Calculated properties

r2SCAN meta-GGA predicts that Zr<sub>2</sub>MoN<sub>2</sub> in P4/nmm, No. 129 has a volume of 12.8 Å³/atom.
r2SCAN meta-GGA gives SrTi<sub>2</sub>O<sub>5</sub> in Cmmm, No. 65 an electronic permittivity of 6.10, a lowest optical vibration at Γ of -248 cm⁻¹ and a highest vibration at Γ, with the longitudinal shift of 837 cm⁻¹.